First-principles data

| Crystal | Space group | System | Theory | Mean-field T_N from force-theorem exchange parameters [K] |
|---|---|---|---|---|
| Mn2FePt4Ga | No. 139 | transition: Néel | PBE force theorem, mean field | 1027 |
| AgRuF7 | P21 | transition: Néel | PBE force theorem, mean field | 75 |
| MnPdGa4 | No. 131 | transition: Néel | PBE force theorem, mean field | 441 |
| NiTcO3 | No. 161 | transition: Néel | PBE force theorem, mean field | 731 |
| CsFeF4 | P4/mmm | transition: Néel | PBE force theorem, mean field | 907 |
| alpha-Fe2O3 | No. 167 | transition: Néel | PBE force theorem, mean field | 1841 |
| KPdCrF6 | No. 166 | transition: Néel | LDA force theorem, mean field | 414 |
| MnO | No. 31 | transition: Néel | PBE force theorem, mean field | 821 |